First-principles data

1. zinc(II) oxide in P63mc, Be_Zn at the (10-10) IDB* inversion domain boundary, charge state 0: r2SCAN QTAIM charge of Be in the site adjacent to the fault plane 1.77 e, distance between beryllium and its closest atom, for Be on the site nearest the fault plane 1.698 angstrom, QTAIM charge of Be at a site remote from the fault 1.77 e, nearest-neighbor distance of Be far from the fault 1.698 angstrom, relaxation volume at a bulk-like site far from the fault plane -12.5 Å3
2. gallium(III) arsenide in F-43m, Be_Ga at the (111) extrinsic stacking fault, charge state -1: r2SCAN (VASP) QTAIM charge of Be in the site adjacent to the fault plane 1.5 e, distance from Be on the site closest to the fault plane to its nearest As neighbor 2.295 angstrom, off-center displacement of Be at the site closest to the fault plane 0.00 angstrom, QTAIM charge of Be at a site remote from the fault 1.5 e, minimum Be–As distance far from the fault plane 2.295 angstrom, off-center displacement of Be far from the fault 0.00 angstrom
3. indium(III) phosphide in F-43m, Be replacing In at the coherent twin interface with (111) twin plane, rotation twin, q = -1: r2SCAN (VASP) QTAIM charge of Be in the site adjacent to the fault plane 1.6 e, distance from Be on the site closest to the fault plane to its nearest P neighbor 2.268 angstrom, off-center displacement of Be at the site closest to the fault plane 0.00 angstrom, QTAIM charge of Be at a site remote from the fault 1.6 e, minimum Be–P distance far from the fault plane 2.261 angstrom, off-center displacement of Be far from the fault 0.00 angstrom
4. wurtzite BeO in P63mc, vacancy of O next to interstitial H, charge -1, atom: Be with 4 O at 1.60 to 1.65 Å, 3.1 Å from the defect: r2SCAN ground-state q_Bader(Be) 1.72 e, change in Be Bader charge relative to the perfect crystal 0.00 e
5. amorphous Al2O3 with one added Be atom, q = +2, mean over supercells: r2SCAN (remark: a learned potential made the glass) Bader charge of beryllium (Be) at the beginning of the diffusion hop 1.76 e, initial-state total magnetic moment for migration 0 μ_B, distance between Be and the closest neighboring atom in the initial configuration for migration 1.55 angstrom, E_strain(IS) of the amorphous host, migration 3.81 eV